a-HfO2 (6.7 OH/nm²), reaction O-H* + LaCp3 → O-La(C5H5)2* + CpH (LaCp3 = tris(cyclopentadienyl)lanthanum) at a full inhibitor layer of aniline (bound by aniline + OH* → C6H6N* + H2O; 4.2 per nm²), less one molecule per cell,, 1.19 nm² of surface per supercell / optB88-vdW//r2SCAN+rVV10 (remark: not checked against measurements; a surface atom is drawn up, over an unknown barrier; one patch of a glass that a learned potential made) / final-state energy with products adsorbed, relative to reactants at infinite separation 0.02 eV / net reaction energy with reactants and products at infinite separation -0.11 eV